Calculations on the etch step (*O)2SiF2 + HCl(g) + H2O(g) → (*O)SiClF2 + *OH + H2O(g) (HCl breaking the Si-O back bond, with H2O as the proton's relay; once the site has reacted with 1 HF) on amorphous SiO₂ surface with 4.1 OH nm⁻² (initial Si site coordination: 2 F at 1.57/1.58 Å + 2 O at 1.59/1.61 Å, A_cell = 1.45 nm²) with RPBE//r²SCAN+rVV10 (remark: r2SCAN+rVV10 missed its lab check on barriers; one patch of a glass that a learned potential made; one site of one small amorphous model; the surface is metastable, as it has a lower form) yield an activation barrier (from the adsorbed state) of 1.12 eV, a transition-state energy (relative to the separated reactants) of 0.71 eV, a reverse barrier (from the adsorbed products) of 0.70 eV and an overall barrier (largest rise from any state to a later one, desorption included) of 1.12 eV. Calculations on the reaction H(g) + Cl* → HCl(g) (abstraction by a radical) at a surface Si atom that is rebonded to a step on Cl-passivated Si(001)-(2×1) with rebonded SB step edges (4.73 nm² slab cell) with HSE06-D3(BJ)//r²SCAN+rVV10 with a ωB97M-V cluster correction (remark: r2SCAN+rVV10 missed its lab check on barriers) yield an activation barrier (from the adsorbed state) of 0.53 eV, a transition-state energy (relative to the separated reactants) of 0.53 eV, a reverse barrier (from the adsorbed products) of 0.97 eV and an overall barrier (largest rise from any state to a later one, desorption included) of 0.53 eV.